crystal	theory	remark	log k upper limit (base 10, k in s⁻¹) at 300 °C and 100 Pa N2
the gas-phase reaction Al(CH3CH(CH2)CH3)2I → Al(CH3CH(CH2)CH3)(CH3CHCH2)I + CH3	a collision-limit estimate on ωB97M(2)//PBE0-D3(BJ) with Lindemann falloff	not checked against measurements	-11.0
the gas-phase reaction CH3CCN(CH3)CH3 → CH3CCNCH3 + CH3	a collision-limit estimate on r2SCAN-D4//PBE0-D3(BJ) with Lindemann falloff	not checked against measurements	-1.4
gas-phase reaction cyclo[CH(CH3)CH2CH2CH2CH2CH2] → cyclo[CH2CH2CH2CH2CH2CH] + CH3	a collision-limit estimate on PBE0-D3(BJ) with Lindemann falloff	not checked against measurements	-13.3
the gas-phase reaction TaH3Cp2 → TaH2Cp2 + H	a collision-limit estimate on PBE0-D3(BJ) with Lindemann falloff	not checked against measurements	-6.6
the gas-phase reaction CH3CH2CH2CH3 → CH3CH2CH2 + CH3	a collision-limit estimate on CCSD(T)//PBE0-D3(BJ) with Lindemann falloff	not checked against measurements	-14.1
the gas-phase reaction SiBr2I2 → SiBrI2 + Br	a collision-limit estimate on ωB97M-V//PBE0-D3(BJ) with Lindemann falloff	not checked against measurements	-15.4
the gas-phase reaction N(CH3)3 → CH3N(CH2)CH3 + H	a collision-limit estimate on ωB97M(2)//PBE0-D3(BJ) with Lindemann falloff	not checked against measurements	-17.6
the gas-phase reaction Al(CH3)ClF → Al(CH3)Cl + F	a collision-limit estimate on ωB97M-V//PBE0-D3(BJ) with Lindemann falloff	not checked against measurements	-43.1
gas-phase reaction Al(C2H5)2(CH3O) → Al(C2H5)2 + CH3O	a collision-limit estimate on ωB97M-V//PBE0-D3(BJ) with Lindemann falloff	not checked against measurements	-25.6
gas-phase reaction AlH3 → AlH2 + H	a collision-limit estimate on PBE0-D3(BJ) with Lindemann falloff	not checked against measurements	-18.6
gas-phase reaction MoOBr3 → MoBr3 + O	a collision-limit estimate on r2SCAN-D4//PBE0-D3(BJ) with Lindemann falloff	not checked against measurements	-39.5
the gas-phase reaction CH3CN → CH2CN + H	a collision-limit estimate on r2SCAN-D4//PBE0-D3(BJ) with Lindemann falloff	not checked against measurements	-19.0